Computed values

With LDA, we obtain for α-samarium metal (No. 166) (remark: 4f moments left out) a Sm spin moment of 0.00 μB. In experiments on it, the ordered moment is 0.1 μB (rhombohedral, for Sm).
With HSE06, we obtain for rock-salt samarium(II) telluride (No. 225) (valence configuration includes 4f) a Sm spin moment of 5.93 μB.